Computed values

With PBEsol ΔSCF on r²SCAN geometries, we obtain for C on Al's site next to Y on Al's site in α-Al2O3 in R-3c (charge -1, atom: C with 3 O at 1.47 to 1.52 Å and 1 Al at 2.07 Å, part of the defect) (remark: such values missed their lab check; less sure, as charge may have moved towards the hole) a C 1s core-level shift with respect to C_Al in the +1 charge state of -4.18 eV.

With r²SCAN, we obtain for a C dangling bond with three Si neighbors and an added F atom near the 4H-SiC(11-20)/SiO2 interface (0.9 Å into the 4H-SiC from interface 2) (remark: one site in one model; a lower structure may be missing; the passivant doesn't stay bonded at the defect; the defect moves or rebonds away from this site; its depth differs with its charge; the same calculation in HSE06 missed its lab check) an ε(0/-1) − E_VBM, 4H-SiC of 1.14 eV.

With harmonic transition-state theory on optB88-vdW//rev-vdW-DF2, we obtain for the reaction Ru(cymene)(tmm)* → Ru(cyclo[C(C(CH3)2)CHCHC(CH3)CHCH])(tmm)* + H* on Ru(0001) precovered with 7.5 O per nm² (1.59 nm² cell, cymene: p-cymene, tmm: trimethylenemethane) (remark: the same calculation in rev-vdW-DF2 missed its lab check on clean surfaces' barriers; the barrier may be too high, as the path starts above the reactants' lowest state; any barrier to entering the layer is left out; may be too fast, as any rise to the separated fragments isn't counted) a log10 of the unblocked reaction probability per gas-surface encounter at 300 °C (no blocking by the layer) of -2.0.

Calculations on substitutional Pd on the Cd site (PdCd) in zinc-blende cadmium telluride in F-43m with DD-RSH-CAM yield a nearest-neighbour Pd–Te distance, charge state +1 of 2.65 Å, an off-center displacement of Pd (charge state +1) of 0.08 Å, a nearest-neighbour Pd–Te distance, charge state 0 of 2.68 Å, an off-center displacement of Pd (charge state 0) of 0.15 Å, a nearest-neighbour Pd–Te distance, charge state -1 of 2.69 Å and an off-center displacement of Pd (charge state -1) of 0.01 Å.